Calculated properties

At the PBEsol+D3(BJ) level, GaAl₅P₃As₃ (P3m1) (+2% biaxial strain in (0001), no Poisson relaxation) shows a CBM effective mass of 0.34 mₑ.

According to r2SCAN+rVV10, cubic dipotassium hexabromoplatinate has a CBM effective mass of 0.51 mₑ.

At the PBE level, Bi2FeAlO6 (R3) (+1.5% biaxial strain in the (0001) plane) (remark: doubtful) shows a CBM effective mass of 7.09 mₑ.

According to optB88-vdW, Ca₂In₂O₅ (Ima2) has a CBM effective mass of 0.34 mₑ.

At the PBE level, Li₄Y₃GaSe₈ (R3m) shows a CBM effective mass of 0.35 mₑ.

According to WC, a 2D slab of gallium monotelluride (GaTe) (both in-plane lattice constants changed by +1.5%) (remark: doubtful) has a CBM effective mass of 0.11 mₑ.

At the r²SCAN level, cubic perovskite NaGeI₃ shows a CBM effective mass of 0.07 mₑ.

At the r2SCAN+D3(BJ) level, Li₆ZnS₄ (P6₃mc) shows a CBM effective mass of 0.37 mₑ.